Within r2SCAN, an O atom (bonded to 4 Zn; 3.77 Å from the defect) at an O vacancy (charge +2; the missing O was bonded to 1 In and 3 Zn; nearest metals Zn at 2.0 Å, Zn at 2.2 Å, In at 2.4 Å, Zn at 2.7 Å and Zn at 3.3 Å) in amorphous In-Zn oxide (In:Zn = 1:2) (remark: such values missed their lab check; a learned potential made the glass; includes a lasting rearrangement of the glass) is found to have an electric quadrupole coupling constant C_Q of the O-17 nucleus of 2.52 MHz and an asymmetry η<sub>Q</sub> of the quadrupole coupling tensor of 0.52.
Within transition-state theory on rev-vdW-DF2//r2SCAN+rVV10, dimethylbis(methylcyclopentadienyl)hafnium adsorbed on a full inhibitor layer of acetic acid (bound by AcOH + NH2* → C2H3O2* + NH3; 4.3 per nm²), less one molecule per cell, on a-Si<sub>3</sub>N<sub>4</sub> with an areal density of 4.3 per nm² for NH<sub>2</sub> and 4.3 per nm² for NH (simulation cell cross-section 1.16 nm²) (remark: not checked against measurements; crowded by its periodic images; one patch of a glass that a learned potential made; the slab has a lower form; with estimated vibrations) is found to have an Arrhenius E<sub>a</sub> for molecular desorption at 250 °C of 0.73 eV, a log10[k<sub>des</sub>,mol (s⁻¹)] at 150 °C of 9.6, a log10[k<sub>des</sub>,mol (s⁻¹)] at 250 °C of 11.3 and a log10[k<sub>des</sub>,mol (s⁻¹)] at 350 °C of 12.4.
Within LAK on r2SCAN geometries, a Zn atom (bonded to 4 O at 1.93 to 2.04 Å) in non-crystalline In–Ga–Zn oxide with [In]:[Ga]:[Zn] = 1:1:2 (no defects, quench #6) (remark: such values missed their lab check; a learned potential made the glass) is found to have a ⁶⁷Zn quadrupole coupling constant (C_Q) of 14.4 MHz.
an isolated neutral Ar–Os atom pair (lowest state identified, atoms colliding head-on, vs. initial relative kinetic energy) was studied in scalar-relativistic LDA (remark: not checked against measurements; lacks spin-orbit coupling, which matters here), where its distance of closest approach r<sub>0</sub> at E = 1 eV equals 2.033 Å, its distance of closest approach r<sub>0</sub> at E = 3 eV equals 1.822 Å, its distance of closest approach r<sub>0</sub> at E = 10 eV equals 1.580 Å, its distance of closest approach r<sub>0</sub> at E = 30 eV equals 1.334 Å and its distance of closest approach r<sub>0</sub> at E = 100 eV equals 1.066 Å.
Within one-shot HSE06 on r2SCAN+rVV10 orbitals and geometries, a free-standing (010) slab of antipolar orthorhombic (Pbca) HfO<sub>2</sub> with 6 cation layers (ε<sub>∥</sub> = +3% (biaxial), both faces clean, (hkl) in the 10.0 × 5.2 × 5.0 Å setting) (remark: not checked against measurements; the k-mesh can miss a band edge) is found to have an average bulk-based EA of the two surfaces of 3.30 eV.
gaseous WF3Cl2 (name: dichlorotrifluorotungsten) was studied in ωB97X-D3(BJ), where its net atomic charge of tungsten in the Hirshfeld scheme equals 0.77 e, its lowest net atomic charge on F from Hirshfeld population analysis equals -0.23 e, its maximum Hirshfeld atomic charge q<sub>max</sub>(F) equals -0.15 e, its lowest net atomic charge on Cl from Hirshfeld population analysis equals -0.18 e, its maximum Hirshfeld atomic charge q<sub>max</sub>(Cl) equals -0.06 e and its Hirshfeld N<sub>α</sub> − N<sub>β</sub> for the W atom equals 0.74.
Within r2SCAN-D4//ωB97X-D3(BJ), the gas-phase ion-pair formation e⁻ + Ca(allyl)2 → Ca(allyl)⁺ + allyl⁻ + e⁻ (remark: not checked against measurements) is found to have a thermochemical threshold at 0 K of 7.28 eV.
CC(O)CHC(C)O adsorbed on Rh(211) with an O precoverage of 5.6 nm⁻² (cell cross-section 1.07 nm^2) was studied in rev-vdW-DF2 (remark: the layer rearranges into a higher form than its reference, and a lower one may exist; the search may have missed a lower arrangement of the layer), where its shortest C–Rh bond length between adsorbate and surface equals 1.96 Å, its shortest O–Rh bond length between adsorbate and surface equals 2.07 Å, its largest C-C bond length inside the adsorbate equals 1.51 Å, its length of the longest C-O bond within the adsorbed species equals 1.30 Å and its C–H bond length in the adsorbate equals 1.09 Å.
Ni(CH3CH(CH3)NCHCHNC(CH3)CH3)(iPr-dad) adsorbed on Ni/Si-terminated NiSi(111) (iPr-dad: 1,4-diisopropyl-1,4-diazabutadiene) was studied in RPBE//rev-vdW-DF2 (remark: the same calculation in rev-vdW-DF2 missed its lab check), where its ΔE<sub>form</sub> (ref. Ni(s), CH<sub>4</sub>(g), NH<sub>3</sub>(g), H<sub>2</sub>(g)) equals 18.69 eV.
Within r2SCAN+rVV10, tetragonal (P42/nmc) Hf0.5Zr0.5O2 with Ca on 6.25% of the cation sites and compensating vacancies on 3.12% of the O sites (clamped to the polar phase's (111) plane at +2% biaxial strain, in its own lowest orientation, one quasi-random Hf15Zr15Ca2O62 cell) (remark: not checked against measurements; the tetragonal cell is distorted, and is tetragonal only on average) is found to have a min(a<sub>pc</sub>, b<sub>pc</sub>, c<sub>pc</sub>) of 5.117 Å, an intermediate axis length of the pseudocubic unit cell of 5.120 Å and a max(a<sub>pc</sub>, b<sub>pc</sub>, c<sub>pc</sub>) of 5.215 Å.
Within harmonic transition-state theory on RPBE//rev-vdW-DF2, CH<sub>3</sub>C(C)(CH<sub>3</sub>)NH<sub>2</sub>(ads) → CH<sub>3</sub>C(C)(CH<sub>2</sub>)NH<sub>2</sub>(ads) + H(ads) on the Co(0001) surface (remark: the barrier may be too low, as DFT didn't follow the whole path) is found to have a 200 °C forward rate constant, log10(k/s⁻¹) of -1.1, a 300 °C forward rate constant, log10(k/s⁻¹) of 1.2, a 400 °C forward rate constant, log10(k/s⁻¹) of 2.9 and a log10 of the reverse rate coefficient in s⁻¹ per surface site at 300 °C, for unit coverages of the reacting species of 6.4.
The reaction [C5H6O2]H* + Ti(NMe2)4 → [C5H6O2]Ti(NMe2)3* + HNMe2 (Ti(NMe2)4 = tetrakis(dimethylamido)titanium) at a full inhibitor layer of acetylacetone (enol) (bound by Hacac → C5H7O2* + ½ H2; 2.5 per nm²), less one molecule per cell, on Ru (0001), bare (10 Pa gas pressure, 1.57 nm² cell) was studied in transition-state theory on r2SCAN+rVV10 (remark: not checked against measurements; with estimated vibrations), where its log10 of the site-normalised net rate (s⁻¹) at 150 °C, parallel reactions not considered equals 4.2, its log10 of the site-normalised net rate (s⁻¹) at 250 °C, parallel reactions not considered equals 3.8 and its log10 of the site-normalised net rate (s⁻¹) at 350 °C, parallel reactions not considered equals 2.3.
an isolated neutral Li–Si atom pair (lowest state found, E(AB) − E(A) − E(B)) was studied in scalar-relativistic MP2 (remark: not checked against measurements), where its interaction energy at a separation of 2 Å equals -1.386 eV.
polar orthorhombic (Pca21) ZrO2 with Sr on 3.12% of the cation sites and compensating vacancies on 1.56% of the O sites ((001) film at +1% biaxial strain, one quasi-random Zr31SrO63 cell, uniform polarization reversal through the tetragonal structure) was studied in PBEsol (remark: not checked against measurements; the tetragonal structure is distorted), where its ΔE between final and initial polarization states, E<sub>final</sub> − E<sub>initial</sub>, with dopants kept on their original sites equals 19.6 meV per formula unit and its P<sub>s</sub> = ΔP/2 along the c axis equals 45.7 μC/cm2.
thermal ALD growth of iridium on Ir(111) using Ir(acac)(CO)<sub>2</sub>–O<sub>2</sub>–CH<sub>3</sub>OH cycles (doses: 10 Pa for 2 s then 100 Pa for 10 s then 100 Pa for 10 s, with 5 s purges, acac: acetylacetonate) was studied in a mean-field microkinetic model on rev-vdW-DF2 (worse than guessing on published processes) (remark: this model missed its lab check; the model has no sink for the precursor's carbon, so any that stays limits growth; no growth of Ir, with solid C favoured; that may be false, as this functional puts deposition too far uphill), where its net Ir growth per cycle at 100 °C equals 0.00 atoms/nm².
one Pd atom on free-standing pristine monolayer 1H-MoS2, at 2% biaxial tension was studied in rev-vdW-DF2 on r2SCAN+rVV10 geometries (remark: not checked against measurements), where its through-sheet diffusion barrier from where the atom lands equals 4.21 eV.
an epitaxial W film lattice-matched in plane to single-layer MoS<sub>2</sub> was studied in r2SCAN+rVV10 (remark: this method missed its lab check on wetting), where its per-atom energy of deposited monolayer 1 relative to the unstrained bulk metal (negative if the film wets the substrate) equals 3.37 eV, its energy per atom to add ML 2, referenced to strain-free bulk metal equals -0.06 eV, its energy per atom to add ML 3, referenced to strain-free bulk metal equals 0.95 eV, its Δγ = (E<sub>ML</sub>/sub − E<sub>sub</sub> − N E<sub>bulk</sub>)/A equals 6.20 J m-2 and its mean adatom binding energy in the first ML, gas-phase atom reference (positive = bound) equals 4.98 eV.
The open ledge with line direction [11-2] on the (111)-oriented surface of copper (Cu) [Fm-3m] (vicinal model: unreconstructed (354), single-height steps, terrace width = 10.1 Å) was studied in LDA on rescaled PBEsol geometries (remark: such dipoles came out smaller than the few measured ones), where its step dipole per period along the edge (positive values lower the work function) equals 0.267 D.
Within HSE06, interstitial Zn in CuAu-ordered GaAlAs2 [P-4m2] (an ordered alloy) (remark: a lower state may be missing; a charge may not be stable; this method missed its lab check) is found to have a (+2/+1) defect level above the top of the valence band of 1.09 eV, a (+2/+1) defect level below the bottom of the conduction band of 0.75 eV, a (+1/0) defect level above the top of the valence band of 1.28 eV and a (+1/0) defect level below the bottom of the conduction band of 0.56 eV.
The band of the O-H stretch of OH bonded to Si (2 modes per cell) at the reacting site before the step O-H* + SiH3(NiPr2) → O-SiH3* + HNiPr2 on amorphous SiO2 with 4.1 OH per nm² (1.5 nm² cell) was studied in PBEsol (remark: such values missed their lab check in r2SCAN+rVV10; one small patch, and a learned potential made the glass), where its intensity-weighted average harmonic wavenumber equals 3741 cm^-1.
Al(C<sub>2</sub>H<sub>5</sub>)<sub>3</sub>Cl(a) → Al(C<sub>2</sub>H<sub>5</sub>)<sub>3</sub>(a) + Cl(a) on IrAl(110)-Al/Ir was studied in RPBE//rev-vdW-DF2 (remark: this method puts whole depositions too far uphill; a bond is so stretched that an adsorbate may be little more than its pieces), where its reaction energy with each species adsorbed separately equals -0.48 eV.
The etch step HF(g) → F (on 1 Zr) + H (on 1 O) (HF splitting its H-F bond, starting over Zr and O) on ZrO<sub>2</sub>(001) (monoclinic, clean surface) (supercell cross-section 1.07 nm²) was studied in r2SCAN+rVV10 (remark: the surface is metastable, as it has a lower form), where its ZPE correction to ΔE<sub>rxn</sub> (product relative to separated reactants) equals 0.11 eV.
Within HSE06 ΔSCF on r2SCAN+rVV10 geometries, a C atom (bonded to H, 2 C and La; one of 15 alike) of gaseous tris(cyclopentadienyl)lanthanum (LaCp3) (isolated molecule) (remark: its lab check passed, but lacked some of these elements) is found to have a C 1s core ionization energy (vacuum-level reference, calibrated using one measured peak) of 289.66 eV and a C 1s core-level shift with respect to C bound to 4 H atoms in gaseous CH<sub>4</sub> of -1.18 eV.
OH on NiAl(110) with mixed Al/Ni termination (cell cross-section 0.94 nm^2) was studied in optB88-vdW//rev-vdW-DF2 (remark: not checked against measurements; lies above a mixture of thinner and denser layers in rev-vdW-DF2), where its E<sub>f</sub> per adsorbate at 4.3 nm⁻² (average, referenced to H<sub>2</sub>O(g) and H<sub>2</sub>(g)) equals -0.94 eV, its E<sub>f</sub> per adsorbate at 6.4 nm⁻² (average, referenced to H<sub>2</sub>O(g) and H<sub>2</sub>(g)) equals -0.94 eV and its E<sub>f</sub> per adsorbate at 8.5 nm⁻² (average, referenced to H<sub>2</sub>O(g) and H<sub>2</sub>(g)) equals -0.97 eV.